Calculated properties

With r2SCAN+rVV10, we obtain for As7 Hg8 Mn1 P8 in Cm a ΔH$_{f}$ of 0.08 eV per atom.
Calculations on Fe5Ni2 in I4/mmm with r²SCAN yield a ΔH$_{f}$ of -0.03 eV per atom.
Calculations on Cl7 Cs3 Mg2 in I4/mmm with r2SCAN+rVV10 yield a ΔH$_{f}$ of -2.34 eV per atom.
With r²SCAN, we obtain for Ca1 Ni2 O5 in Pmmn a ΔH$_{f}$ of -1.39 eV per atom.